{"compound": "BrISc", "space_group": "P2_1/m, No. 11", "system": "S_Br defect, 1/8 substitution", "method": "DFT-LDA", "remark": "doubtful: it includes the strain energy of another functional's geometry", "energy of substitution [eV]": -0.5}
{"compound": "Bi3Cl4SbSe4", "space_group": "Cm, No. 8", "method": "MACE-MPA-0+D3(BJ) (machine-learned potential)", "VRH shear modulus G [GPa]": 7.84, "Hill-averaged Young's modulus [GPa]": 20.43, "max. Γ phonon freq. (computed cell) [1/cm]": 197.7, "energy relative to the composition-weighted average of SbSeCl and BiSeCl in their P21/m forms [meV/atom]": 0.994, "Voigt-Reuss-Hill Poisson ratio ν_VRH": 0.303}
{"compound": "In2PSr8", "space_group": "P-1, No. 2", "system": "neutral V_Sr defect (8-fold site), 33-atom supercell", "method": "DFT (r2SCAN)", "electronic DOS in a window of about ±0.4 eV centered on the Fermi energy [states/eV per atom]": 0.804}
{"compound": "AlO6Sr2Zr", "space_group": "Fm-3m, No. 225", "system": "neutral V_Sr defect, 30-atom supercell", "method": "DFT (r2SCAN)", "average outward movement of the atoms coordinating the defect site [Å]": 0.057, "largest displacement of a host atom [Å]": 0.102}
{"compound": "FrI4Tl3", "space_group": "Cmmm, No. 65", "system": "neutral Tl_I defect (next to 1 Fr and 5 Tl), 32-atom simulation cell, with respect to the elemental phases", "method": "hybrid DFT (HSE06)", "remark": "doubtful: it includes the strain energy of another functional's geometry", "formation enthalpy [eV]": 3.6}
{"compound": "MoNbS6W", "space_group": "P3m1, No. 156", "system": "vanadium-on-niobium substitution, 1/4 substitution", "method": "r²SCAN+D3(BJ)-ATM", "remark": "doubtful: it includes the strain energy of another functional's geometry", "energy of substitution [eV]": 0.2}
{"compound": "Ga2NSc6", "space_group": "Fm-3m, No. 225", "system": "Cd_Ga defect, 1/8 substitution", "method": "DFT (PBEsol)", "electronic DOS in a window of about ±0.4 eV centered on the Fermi energy [states/eV per atom]": 0.807}
{"compound": "C2SiTi3 MAX phase", "system": "La_Ti defect (6-fold site), 16.7% La substitution", "method": "DFT (r2SCAN)", "electronic DOS in a window of about ±0.4 eV centered on the Fermi energy [states/eV per atom]": 0.256}
{"compound": "I4PbTl2", "space_group": "C2/m, No. 12", "method": "DFT (PBEsol)", "remark": "without LO-TO splitting", "maximum zone-center phonon frequency (no LO-TO splitting) [1/cm]": 96}
{"compound": "YbAu2", "space_group": "I4/mmm", "system": "(110) surface, 10.3 Å film", "method": "SG4", "workfunction [eV]": 3.4}
{"compound": "CsCaSbCl6", "space_group": "P312", "method": "r²SCAN+SOC", "remark": "doubtful: it includes the strain energy of another functional's geometry", "formation enthalpy [eV atom⁻¹]": -1.9}
{"compound": "MgTe3Zn2", "space_group": "Cmc2_1, No. 36", "method": "hybrid DFT (HSE06)", "volume per atom [Å^3/atom]": 31}
{"compound": "HfTaSSe3", "space_group": "P3m1", "system": "neutral S vacancy, 24-atom cell, from the pure elements", "method": "DFT-LDA", "remark": "doubtful: it includes the strain energy of another functional's geometry", "formation enthalpy [eV]": 2.8}
{"compound": "AlSiY (10-10) surface", "space_group": "P-62m, No. 189", "system": "18.1 Å thick", "method": "DFT-LDA", "workfunction [eV]": 3.3}
{"compound": "NiRu4Zr5", "space_group": "P4/mmm, No. 123", "method": "DFT (PBEsol)", "formation enthalpy [eV atom⁻¹]": -0.6}
{"compound": "Al2Cd4Fe", "space_group": "C2/m, No. 12", "method": "DFT (PBEsol)", "net magnetization [μB per atom]": 0.2}
{"compound": "epsilon-In2S3 (11-20) surface", "system": "13.1 Å thick", "method": "hybrid DFT (HSE06)", "VBM depth below vacuum [eV]": 6.9}
{"compound": "As2La3S", "space_group": "Immm, No. 71", "method": "hybrid DFT (HSE06)", "calculated energy band gap [eV]": 0.0}
{"compound": "C4HfNbTa6", "space_group": "Cm, No. 8", "method": "DFT (PBEsol)", "calculated energy band gap [eV]": 0.0}
{"compound": "AlB2-type B2Ta", "space_group": "P6/mmm, No. 191", "method": "DFT-LDA", "electronic DOS in a window of about ±0.4 eV centered on the Fermi energy [states/eV per atom]": 0.306}
{"compound": "Ni3PtSc4 (11-20) surface", "space_group": "R-3m, No. 166", "system": "11.2 Å thick", "method": "r²SCAN+rVV10", "remark": "doubtful: it includes the strain energy of another functional's geometry", "surface formation energy [J/m²]": 1.6}
{"compound": "MoNb2Se8W", "space_group": "P-6m2, No. 187", "system": "Ta_Nb defect, 1/6 substitution", "method": "r²SCAN+D3(BJ)", "electronic DOS in a window of about ±0.4 eV centered on the Fermi energy [states/eV per atom]": 0.386}
{"compound": "CdSe2Sn (110) surface", "space_group": "P4/mmm, No. 123", "system": "5.8 Å thick", "method": "DFT (r2SCAN)", "remark": "doubtful", "workfunction [eV]": 4.1}
{"compound": "CdHg4SSe4", "space_group": "Imm2, No. 44", "method": "DFT (PBEsol)", "volume per atom [Å^3/atom]": 28}